| compound | symmetry | functional | mean layer spacing [Å] |
|---|---|---|---|
| TeCrO6 | Pm | PBE+D3(BJ) | 4.882 |